Computed values

crystal  space group  system  functional  remark  result
BRuY  P6̄2m  -  PBE  doubtful: it includes the strain energy of another functional's geometry  formation energy -0.23 eV per atom
α-lithium nitride  -  +2% biaxial strain in the (0001) plane  MACE-MPA-0 (machine-learned potential)  -  energy relative to the unstrained cell 4.253 meV/atom; mean in-plane stress, positive in tension 2.912 GPa
InSr₂TlZn₄  R3̄m  on the lattice of Sr2Hg4TlIn  PBEsol  -  density of states within about 0.2 eV of the Fermi level 0.486 states/eV per atom
Al₂AsGa₂N₃  P3m1  -  PBE+D4  -  density of states within about 0.2 eV of the Fermi level 0.175 states/eV per atom
ordered Ba₀.₅Ca₀.₅Zr₀.₅Ti₀.₅O₃  F4̄3m  -  MACE-MPA-0 (machine-learned potential)  -  lowest optical phonon at the zone centre (negative if imaginary) -160.2 cm⁻¹
ordered W₀.₂₅Mo₀.₇₅STe  P3m1  -  rVV10  -  lattice constant a 3.390 Å; lattice constant c 26.83 Å; density 6.905 g/cm³; mean distance to the nearest neighbour 2.608 Å
FeBr2  -  sheet, +1% biaxial strain in its plane  LDA (VWN)  -  calculated band gap 0.00 eV
Hf₃Pt  P6₃/mmc  -  r2SCAN  -  density of states within about 0.2 eV of the Fermi level 0.900 states/eV per atom
Fe₂Nd₃Y₅Zn₂  F4̄3m  -  PBE  -  lattice constant a 13.41 Å
NaLiS2  P63/mmc  -  revTPSS  -  hole mass (harmonic mean over directions) 0.790 m_e
ordered Na₀.₅Li₀.₅CuSe  P4mm  -1.5% uniaxial strain along [001]  PBEsol  -  volume 17.2 Å³ per atom
InLiNa₂P₂  P4̄m2  -  MS2  -  hole mass (harmonic mean over directions) 0.305 m_e
HfSSe  P2/m  +1% uniaxial strain along [001]  PBE+D3(BJ)  -  longest distance from S to its first shell of neighbours 2.547 Å; mean transverse strain -0.168 %
HfS₂Te₂W  P3m1  -  rVV10  -  volume 24.2 Å³ per atom
ordered Ga₀.₅Al₀.₅P₀.₅Sb₀.₅  R3m  +1% biaxial strain in the (0001) plane  MACE-MPA-0 (machine-learned potential)  without LO-TO splitting  highest zone-center phonon frequency 358 cm⁻¹
CuGa₂  Fm3̄m  -  PBEsol  -  density 7.117 g/cm³; mean distance to the nearest neighbour 2.487 Å; lattice constant a 5.743 Å; mean distance from the Ga site to its 4 nearest neighbours 2.487 Å